Calculated properties

* monoclinic AlGaNP in Pc, 2 + 2 superlattice: DFT (PBE) density 3.745 g/cm³, mean distance to the nearest neighbour 2.059 Å, lattice constant a 5.857 Å, lattice constant b 7.048 Å, lattice constant c 6.088 Å, β of the conventional cell 90.03 °
* Mn6Hg2CN in P4/mmm: DFT (PBE) density 9.570 g/cm³, mean distance to the nearest neighbour 2.180 Å, lattice constant a 4.028 Å, lattice constant c 8.093 Å, mean distance from Hg to its 12 nearest neighbours 2.853 Å